Computed values

GGA-PBEsol run on In3NPAs (space group Cm), S substituting for P (site 1 of 2), 1 in 6 finished: energy of substitution = -0.41 eV
EAM (force field) run on Mo₂WTa₃ (space group P4/mmm, No. 123) finished: Hill-averaged shear modulus GH = 91.97 GPa, E_VRH = 242.9 GPa, C11 = 324.7 GPa, C12 = 174.8 GPa, C13 = 175.5 GPa, C33 = 325.7 GPa
GGA-PBEsol run on CuNiCo₂ (space group R3m, No. 160) finished: bulk modulus = 217 GPa
GW (G₀W₀@PBEsol) run on SnGe₃S₂Te₂ (space group Cm, No. 8) finished: calculated energy gap = 0.38 eV
HSEsol run on Al₂Ga₂PAs₃ (space group Pmm2, No. 25), neutral gallium vacancy (next to 2 As and 2 P), 32-atom supercell (remark: doubtful) finished: total spin moment ms of the cell = 1 μ_B
LDA run on (112̄0)-oriented Ni₆Pd surface (space group R3̄m, No. 166), slab thickness = 5.0 Å finished: D(E) averaged from about 0.2 eV below to about 0.2 eV above EF = 2.037 states/eV per atom, spin polarization near the Fermi level = -84.19 %, largest on-site spin moment = 0.818 μ_B
GGA-PBEsol run on CoRu₅W₂ (space group Amm2, No. 38), neutral cobalt vacancy, 32-atom supercell, elemental reference states finished: E_f = 2.82 eV
PET-OMat-S+D3(BJ) (machine-learned potential) run on Zn₂CdMgSe₄ (space group Pmm2, No. 25), indium replacing magnesium, 1 of 4 replaced finished: energy of substitution = 1.98 eV